Relaxed structures from a DFT study of As on Ga's site at the P core of the Lomer edge dislocation in GaP (F-43m)

They can include metastable forms and reference structures, such as a clean host or a free molecule. Learned potentials proposed many of the starting structures, and made any amorphous part.

The defect in the dipole's cell (AsGa279P280), relaxed in r2SCAN:
560
Lattice="19.1433 -19.3605 -1.9294 19.1434 19.3605 1.9258 0 0 15.4207" pbc="T T T"
Ga 19.154 -17.3 -0.001
P 17.344 -15.87 -0.001
P 21.171 -15.922 -0.002
Ga 19.646 -11.775 -0.001
Ga 23.484 -11.81 -0.002
Ga 15.896 -11.672 -0.001
Ga 12.128 -11.514 -0.001
P 25.485 -10.464 -0.002
P 21.584 -10.393 -0.001
P 10.182 -10.273 0
P 14.061 -10.267 -0.001
P 17.81 -10.339 -0.001
Ga 8.293 -6.411 0
Ga 12.114 -6.418 0
Ga 15.87 -6.308 0
Ga 19.594 -6.219 0
Ga 23.45 -6.214 -0.002
Ga 27.383 -6.139 -0.003
Ga 31.325 -6.138 -0.003
P 10.206 -5.158 0
P 6.458 -5.02 0
P 13.951 -5.027 0
P 17.659 -4.838 0.001
P 21.474 -4.826 0.001
P 25.361 -4.782 -0.003
P 33.342 -4.771 -0.003
P 29.359 -4.674 -0.005
Ga 9.001 -1.185 0
Ga 11.424 -1.187 0
Ga 5.323 -0.789 0.001
Ga 15.107 -0.787 0
Ga 1.466 -0.713 0.001
Ga 18.989 -0.689 0.009
Ga 22.882 -0.671 -0.012
Ga 26.87 -0.654 -0.044
Ga 35.868 -0.669 -0.002
Ga 31.921 -0.581 -0.002
P 18.782 -18.647 1.926
Ga 21.386 -14.555 1.926
Ga 17.569 -14.51 1.926
P 23.397 -13.206 1.926
P 19.53 -13.143 1.926
P 15.82 -12.997 1.926
Ga 10.193 -8.974 1.924
Ga 14.059 -8.971 1.926
Ga 17.817 -8.997 1.926
Ga 21.592 -9.002 1.926
Ga 25.48 -9.033 1.926
P 8.268 -7.702 1.927
P 12.129 -7.713 1.926
P 15.94 -7.627 1.926
P 19.686 -7.592 1.926
P 23.528 -7.619 1.926
P 27.416 -7.574 1.926
Ga 10.209 -3.878 1.927
Ga 6.579 -3.711 1.927
Ga 13.84 -3.715 1.927
Ga 17.476 -3.475 1.926
Ga 21.301 -3.443 1.926
Ga 25.24 -3.384 1.925
Ga 33.478 -3.375 1.925
Ga 29.363 -3.248 1.925
P 8.454 -2.424 1.927
P 11.966 -2.427 1.927
P 4.918 -2.126 1.928
P 15.503 -2.129 1.927
P 19.301 -2.058 1.927
P 23.17 -2.026 1.926
P 27.19 -1.963 1.926
P 35.555 -2.032 1.925
P 31.55 -1.934 1.925
Ga 7.855 1.832 1.927
Ga 12.56 1.83 1.927
As 24.008 1.921 1.929
Ga 3.877 2.013 1.928
Ga 16.536 2.023 1.927
Ga 20.437 2.145 1.926
Ga 34.5 2.121 1.924
Ga 27.635 2.475 1.925
Ga 30.961 2.587 1.925
P 10.204 2.98 1.927
P 5.982 3.327 1.928
P 14.423 3.332 1.927
P 18.37 3.458 1.927
P 25.621 3.605 1.926
P 22.083 3.749 1.927
P 32.911 3.774 1.925
P 29.252 4.08 1.925
Ga 8.262 7.409 1.927
Ga 12.14 7.411 1.927
Ga 16.054 7.559 1.927
Ga 19.873 7.619 1.926
Ga 23.635 7.7 1.926
Ga 27.385 7.832 1.926
P 10.201 8.875 1.927
P 14.056 8.903 1.927
P 17.941 8.995 1.927
P 21.724 9.034 1.926
P 25.47 9.103 1.926
Ga 19.962 13.144 1.927
Ga 23.684 13.055 1.926
Ga 16.103 13.156 1.927
P 18.085 14.537 1.927
P 21.898 14.524 1.926
Ga 12.127 -11.518 3.848
P 10.179 -10.279 3.843
Ga 18.989 -0.689 3.844
P 20.826 0.741 3.835
Ga 25.574 5.033 3.844
Ga 29.314 5.345 3.844
P 27.357 6.515 3.831
P 31.25 6.554 3.846
Ga 19.164 -17.302 3.854
P 17.358 -15.87 3.854
P 21.178 -15.922 3.853
Ga 19.646 -11.775 3.853
Ga 23.485 -11.81 3.853
Ga 15.897 -11.672 3.853
P 25.486 -10.464 3.853
P 21.585 -10.393 3.853
P 14.06 -10.269 3.85
P 17.811 -10.339 3.853
Ga 8.294 -6.411 3.854
Ga 12.114 -6.419 3.853
Ga 15.871 -6.308 3.853
Ga 19.594 -6.219 3.852
Ga 23.45 -6.214 3.853
Ga 27.383 -6.139 3.854
Ga 31.325 -6.138 3.854
P 10.206 -5.159 3.854
P 6.459 -5.02 3.855
P 13.951 -5.027 3.853
P 17.659 -4.838 3.852
P 21.474 -4.826 3.851
P 25.361 -4.782 3.854
P 33.343 -4.771 3.854
P 29.359 -4.674 3.856
Ga 9.001 -1.185 3.854
Ga 11.424 -1.187 3.855
Ga 5.324 -0.788 3.855
Ga 15.107 -0.788 3.854
Ga 1.466 -0.712 3.855
Ga 22.881 -0.672 3.864
Ga 26.871 -0.653 3.895
Ga 35.868 -0.669 3.851
Ga 31.921 -0.581 3.852
P 7.425 0.515 3.855
P 12.999 0.514 3.854
P 3.516 0.666 3.856
P 16.915 0.67 3.85
P 24.8 0.695 3.929
P 34.04 0.783 3.853
P 28.249 1.255 3.87
P 30.48 1.293 3.852
Ga 10.202 4.446 3.855
Ga 6.144 4.711 3.855
Ga 14.255 4.714 3.855
Ga 18.143 4.82 3.856
Ga 21.885 4.958 3.883
Ga 33.024 5.092 3.853
P 8.24 5.964 3.855
P 12.159 5.966 3.855
P 16.135 6.166 3.856
P 19.944 6.293 3.885
P 23.695 6.388 3.864
Ga 10.205 10.318 3.855
Ga 14.07 10.332 3.855
Ga 17.947 10.377 3.858
Ga 21.727 10.371 3.856
Ga 25.484 10.397 3.853
P 23.605 11.74 3.854
P 12.138 11.789 3.855
P 16.016 11.756 3.856
P 19.861 11.777 3.855
Ga 18.271 15.91 3.854
Ga 22.092 15.881 3.854
P 20.271 17.298 3.854
P 18.783 -18.647 5.782
Ga 21.39 -14.555 5.781
Ga 17.576 -14.509 5.781
P 23.4 -13.206 5.781
P 19.536 -13.142 5.781
P 15.829 -12.995 5.782
Ga 10.193 -8.979 5.773
Ga 14.059 -8.973 5.778
Ga 17.818 -8.997 5.78
Ga 21.592 -9.002 5.78
Ga 25.48 -9.034 5.781
P 8.272 -7.701 5.782
P 12.128 -7.716 5.777
P 15.939 -7.628 5.78
P 19.686 -7.591 5.779
P 23.527 -7.62 5.78
P 27.416 -7.575 5.781
Ga 10.21 -3.879 5.782
Ga 6.579 -3.712 5.782
Ga 13.838 -3.718 5.782
Ga 17.475 -3.474 5.776
Ga 21.293 -3.453 5.78
Ga 25.235 -3.395 5.788
Ga 33.477 -3.372 5.78
Ga 29.371 -3.257 5.795
P 8.454 -2.425 5.781
P 11.966 -2.427 5.782
P 4.918 -2.126 5.783
P 15.5 -2.131 5.781
P 19.299 -2.054 5.773
P 23.162 -2.044 5.788
P 27.192 -1.984 5.814
P 35.554 -2.031 5.779
P 31.549 -1.932 5.781
Ga 7.857 1.831 5.783
Ga 12.562 1.829 5.781
Ga 3.881 2.012 5.783
Ga 16.537 2.013 5.779
Ga 20.402 2.064 5.774
Ga 24.181 2.11 5.791
Ga 34.521 2.117 5.78
Ga 27.697 2.557 5.78
Ga 30.999 2.572 5.783
P 10.206 2.98 5.782
P 5.985 3.328 5.782
P 14.429 3.329 5.781
P 18.379 3.444 5.778
P 22.193 3.512 5.761
P 25.755 3.76 5.791
P 32.939 3.771 5.781
P 29.341 4.11 5.78
Ga 8.263 7.409 5.782
Ga 12.141 7.41 5.783
Ga 16.056 7.559 5.785
Ga 19.866 7.632 5.808
Ga 23.644 7.708 5.79
Ga 27.381 7.821 5.761
P 10.202 8.875 5.783
P 14.058 8.902 5.784
P 17.937 9.002 5.796
P 21.727 9.035 5.787
P 25.477 9.107 5.783
Ga 19.963 13.145 5.783
Ga 23.685 13.056 5.781
Ga 16.104 13.156 5.784
P 18.086 14.537 5.783
P 21.899 14.524 5.782
Ga 19.164 -17.302 7.709
P 17.359 -15.869 7.709
P 21.178 -15.922 7.709
Ga 19.649 -11.774 7.709
Ga 23.486 -11.81 7.708
Ga 15.902 -11.67 7.709
Ga 12.138 -11.51 7.71
P 25.487 -10.465 7.708
P 21.587 -10.393 7.708
P 10.199 -10.259 7.71
P 14.069 -10.263 7.71
P 17.814 -10.336 7.709
Ga 8.297 -6.411 7.71
Ga 12.111 -6.426 7.709
Ga 15.869 -6.31 7.708
Ga 19.589 -6.223 7.708
Ga 23.445 -6.219 7.71
Ga 27.381 -6.143 7.711
Ga 31.327 -6.142 7.713
P 10.208 -5.158 7.71
P 6.461 -5.02 7.71
P 13.947 -5.032 7.709
P 17.657 -4.838 7.705
P 21.468 -4.831 7.707
P 25.356 -4.789 7.714
P 33.34 -4.767 7.708
P 29.359 -4.682 7.718
Ga 8.998 -1.187 7.71
Ga 11.42 -1.189 7.71
Ga 5.323 -0.789 7.711
Ga 15.093 -0.792 7.709
Ga 1.466 -0.712 7.711
Ga 18.951 -0.712 7.707
Ga 22.829 -0.678 7.711
Ga 35.867 -0.669 7.708
Ga 26.79 -0.592 7.71
Ga 31.917 -0.579 7.708
P 7.425 0.515 7.71
P 12.992 0.513 7.71
P 3.516 0.666 7.711
P 16.899 0.665 7.708
P 20.776 0.716 7.706
P 24.655 0.773 7.713
P 34.04 0.784 7.708
P 28.226 1.285 7.711
P 30.467 1.29 7.708
Ga 10.206 4.446 7.71
Ga 6.146 4.71 7.71
Ga 14.265 4.711 7.709
Ga 18.163 4.808 7.708
Ga 21.972 4.854 7.703
Ga 25.648 5.092 7.714
Ga 33.036 5.092 7.709
Ga 29.341 5.36 7.707
P 8.244 5.963 7.71
P 12.166 5.964 7.709
P 16.152 6.158 7.709
P 20.011 6.229 7.709
P 23.716 6.371 7.71
P 27.408 6.566 7.708
P 31.273 6.567 7.707
Ga 10.206 10.317 7.711
Ga 14.071 10.332 7.712
Ga 17.947 10.38 7.72
Ga 21.731 10.374 7.712
Ga 25.49 10.398 7.711
P 23.61 11.741 7.71
P 12.139 11.788 7.712
P 16.016 11.758 7.715
P 19.863 11.778 7.712
Ga 18.271 15.912 7.709
Ga 22.093 15.882 7.709
P 20.272 17.299 7.709
P 18.783 -18.647 9.637
Ga 21.39 -14.555 9.636
Ga 17.576 -14.509 9.637
P 23.4 -13.206 9.636
P 19.536 -13.142 9.637
P 15.829 -12.995 9.637
Ga 10.193 -8.979 9.647
Ga 14.06 -8.971 9.64
Ga 17.817 -8.997 9.638
Ga 21.59 -9.004 9.636
Ga 25.479 -9.036 9.636
P 8.272 -7.701 9.638
P 12.128 -7.715 9.642
P 15.94 -7.625 9.639
P 19.685 -7.592 9.637
P 23.525 -7.623 9.636
P 27.416 -7.58 9.636
Ga 10.208 -3.88 9.638
Ga 6.578 -3.712 9.638
Ga 13.835 -3.72 9.637
Ga 17.466 -3.482 9.636
Ga 21.283 -3.458 9.636
Ga 25.222 -3.385 9.636
Ga 33.476 -3.373 9.636
Ga 29.356 -3.24 9.636
P 8.452 -2.426 9.638
P 11.964 -2.428 9.638
P 4.918 -2.126 9.638
P 15.495 -2.132 9.636
P 19.287 -2.064 9.637
P 23.144 -2.042 9.636
P 35.553 -2.031 9.635
P 27.154 -1.944 9.636
P 31.546 -1.931 9.636
Ga 7.857 1.831 9.638
Ga 12.559 1.83 9.637
Ga 3.881 2.012 9.639
Ga 16.533 2.011 9.637
Ga 20.39 2.06 9.637
Ga 24.163 2.112 9.637
Ga 34.522 2.118 9.635
Ga 27.692 2.568 9.636
Ga 30.995 2.571 9.636
P 10.206 2.981 9.637
P 5.986 3.328 9.638
P 14.428 3.328 9.637
P 18.375 3.441 9.637
P 22.189 3.498 9.637
P 25.748 3.762 9.636
P 32.937 3.769 9.636
P 29.342 4.114 9.636
Ga 8.265 7.407 9.637
Ga 12.146 7.408 9.637
Ga 16.066 7.553 9.637
Ga 19.899 7.592 9.637
Ga 23.644 7.695 9.636
Ga 27.404 7.851 9.636
P 10.206 8.872 9.637
P 14.066 8.897 9.637
P 17.961 8.978 9.637
P 21.733 9.031 9.637
P 25.477 9.102 9.636
Ga 19.964 13.148 9.637
Ga 23.687 13.057 9.636
Ga 16.101 13.163 9.638
P 18.085 14.539 9.637
P 21.9 14.526 9.637
Ga 19.164 -17.302 11.564
P 17.358 -15.87 11.564
P 21.178 -15.922 11.564
Ga 19.646 -11.775 11.565
Ga 23.484 -11.811 11.564
Ga 15.897 -11.671 11.566
Ga 12.127 -11.517 11.572
P 25.485 -10.465 11.564
P 21.584 -10.393 11.565
P 10.18 -10.279 11.577
P 14.061 -10.268 11.568
P 17.811 -10.338 11.566
Ga 8.293 -6.411 11.566
Ga 12.114 -6.418 11.567
Ga 15.87 -6.307 11.567
Ga 19.589 -6.222 11.566
Ga 23.446 -6.219 11.562
Ga 27.381 -6.143 11.56
Ga 31.328 -6.143 11.558
P 10.206 -5.159 11.566
P 6.459 -5.02 11.566
P 13.951 -5.027 11.567
P 17.658 -4.836 11.568
P 21.469 -4.831 11.566
P 25.357 -4.789 11.558
P 33.342 -4.772 11.562
P 29.36 -4.683 11.554
Ga 8.998 -1.187 11.565
Ga 11.42 -1.188 11.566
Ga 5.323 -0.789 11.566
Ga 15.093 -0.792 11.565
Ga 1.466 -0.713 11.566
Ga 18.952 -0.712 11.566
Ga 22.83 -0.678 11.561
Ga 35.867 -0.669 11.563
Ga 26.79 -0.592 11.561
Ga 31.917 -0.579 11.563
P 7.425 0.515 11.566
P 12.992 0.514 11.565
P 3.516 0.666 11.566
P 16.899 0.665 11.565
P 20.777 0.716 11.567
P 24.655 0.773 11.561
P 34.04 0.784 11.562
P 28.226 1.285 11.561
P 30.467 1.29 11.563
Ga 10.206 4.446 11.566
Ga 6.146 4.711 11.565
Ga 14.265 4.711 11.566
Ga 18.163 4.808 11.566
Ga 21.972 4.854 11.572
Ga 25.648 5.092 11.558
Ga 33.036 5.093 11.562
Ga 29.341 5.36 11.565
P 8.244 5.963 11.565
P 12.166 5.964 11.565
P 16.152 6.158 11.565
P 20.011 6.229 11.565
P 23.716 6.37 11.563
P 27.408 6.566 11.565
P 31.273 6.567 11.565
Ga 10.207 10.314 11.565
Ga 14.074 10.328 11.563
Ga 17.947 10.38 11.554
Ga 21.731 10.374 11.561
Ga 25.49 10.399 11.562
P 23.61 11.741 11.563
P 12.143 11.781 11.564
P 16.017 11.758 11.559
P 19.863 11.778 11.562
Ga 18.27 15.912 11.565
Ga 22.092 15.882 11.565
P 20.271 17.298 11.564
P 18.782 -18.648 13.492
Ga 21.385 -14.555 13.492
Ga 17.568 -14.509 13.492
P 23.396 -13.206 13.492
P 19.53 -13.143 13.492
P 15.82 -12.996 13.493
Ga 10.193 -8.974 13.496
Ga 14.059 -8.97 13.494
Ga 17.817 -8.997 13.494
Ga 21.591 -9.002 13.492
Ga 25.479 -9.034 13.491
P 8.268 -7.702 13.494
P 12.129 -7.713 13.494
P 15.94 -7.627 13.494
P 19.685 -7.591 13.494
P 23.526 -7.62 13.492
P 27.415 -7.575 13.49
Ga 10.208 -3.879 13.493
Ga 6.578 -3.712 13.494
Ga 13.839 -3.716 13.494
Ga 17.475 -3.473 13.497
Ga 21.293 -3.452 13.493
Ga 25.235 -3.395 13.483
Ga 33.479 -3.375 13.49
Ga 29.372 -3.257 13.476
P 8.453 -2.425 13.494
P 11.966 -2.427 13.493
P 4.917 -2.126 13.494
P 15.501 -2.129 13.493
P 19.299 -2.053 13.5
P 23.163 -2.043 13.485
P 27.192 -1.984 13.457
P 35.554 -2.032 13.491
P 31.55 -1.934 13.489
Ga 7.857 1.831 13.493
Ga 12.562 1.829 13.493
Ga 3.881 2.012 13.494
Ga 16.538 2.013 13.495
Ga 20.403 2.064 13.499
Ga 24.182 2.109 13.484
Ga 34.522 2.117 13.49
Ga 27.697 2.557 13.492
Ga 30.999 2.572 13.489
P 10.206 2.98 13.493
P 5.985 3.328 13.493
P 14.429 3.329 13.494
P 18.38 3.444 13.496
P 22.194 3.511 13.514
P 25.755 3.759 13.482
P 32.939 3.771 13.49
P 29.341 4.11 13.492
Ga 8.263 7.408 13.493
Ga 12.142 7.409 13.492
Ga 16.057 7.558 13.49
Ga 19.866 7.632 13.466
Ga 23.644 7.707 13.483
Ga 27.381 7.821 13.511
P 10.202 8.873 13.493
P 14.059 8.9 13.492
P 17.937 9.002 13.479
P 21.727 9.035 13.486
P 25.477 9.107 13.49
Ga 19.962 13.145 13.491
Ga 23.685 13.056 13.491
Ga 16.104 13.156 13.49
P 18.086 14.537 13.492
P 21.898 14.524 13.492
P 24.8 0.694 15.346
P 7.425 0.515 15.421
P 12.999 0.514 15.421
P 3.516 0.666 15.421
P 16.915 0.671 15.424
P 20.826 0.742 15.439
P 34.04 0.783 15.417
P 28.249 1.254 15.401
P 30.48 1.292 15.419
Ga 10.202 4.446 15.421
Ga 6.143 4.711 15.421
Ga 14.255 4.714 15.42
Ga 18.143 4.819 15.418
Ga 21.886 4.957 15.391
Ga 25.574 5.032 15.428
Ga 33.024 5.093 15.418
Ga 29.315 5.345 15.427
P 8.24 5.964 15.421
P 12.159 5.965 15.42
P 16.136 6.165 15.419
P 19.944 6.293 15.389
P 23.696 6.388 15.409
P 27.356 6.514 15.441
P 31.25 6.555 15.425
Ga 10.205 10.317 15.42
Ga 14.07 10.332 15.419
Ga 17.947 10.376 15.417
Ga 21.727 10.371 15.417
Ga 25.484 10.397 15.42
P 23.606 11.74 15.419
P 12.138 11.788 15.419
P 16.016 11.756 15.419
P 19.861 11.777 15.418
Ga 18.271 15.911 15.42
Ga 22.092 15.881 15.42
P 20.271 17.298 15.42
